Task: estimate the RPBE result for Co diffusion along the Σ13 (431)[-111] symmetric tilt grain boundary in fcc Cu (remark: the same calculation in r2SCAN missed its lab check).
Answer: segregation energy from its most stable site in bulk Cu (negative if bound) 0.01 eV